Computed values

- Ca$_4$LaAsTe$_4$ (I4/m), (310) surface plane: r2SCAN+rVV10 E$_{surf}$ 0.51 J/m²